r2SCAN+rVV10 gives amorphous titanium lanthanum oxide (La/(Ti+La) = 0.48) (remark: a learned potential made the glass) a density of 5.24 g/cm³.
r2SCAN+rVV10 predicts that amorphous Si16Te84 (remark: a learned potential made the glass) has a density of 5.121 g/cm³, a Young's modulus of 18.598 GPa, a mean coordination of 2.460, a mean bond length of 2.684 Å and a formation energy of 0.072 eV/atom.
r2SCAN+rVV10 gives amorphous Ge28Sb19Te28Se25 (remark: a learned potential made the glass) an electronic dielectric constant of 16.2 and a static dielectric constant of 33.6.
HSE06 gives Tl<sub>Ga</sub> in amorphous InGaZnO (atomic ratio In:Ga:Zn:O = 14.3:14.3:14.3:57.1) (remark: this method missed its lab check; a learned potential made the glass; often inside a band) a standard deviation over sites of the vertical level above valence band (charge -1 to -2) of 0.13 eV.
r2SCAN with HSE06's shift gives amorphous titanium yttrium magnesium oxide (Y/(Ti+Y+Mg) = 0.23, Mg/(Ti+Y+Mg) = 0.16) (remark: a learned potential made the glass) a calculated Tauc gap of 4.280 eV and a refractive index at 633 nm of 2.171.
r2SCAN with HSE06's shift gives amorphous Si54B35Zr11 oxynitride with 11% N (remark: a learned potential made the glass) a calculated Tauc gap of 5.571 eV and a refractive index at 633 nm of 1.612.
r2SCAN predicts that amorphous silicon yttrium oxide (Y/(Si+Y) = 0.34) (remark: a learned potential made the glass) has a formation energy of -3.203 eV/atom.
r2SCAN with HSE06's shift gives amorphous Ge–Sb–Te (39 at.% Ge, 31 at.% Sb and 30 at.% Te) (remark: a learned potential made the glass; this method failed a lab check: Tauc gap, between like materials) a calculated Tauc gap of 0.251 eV.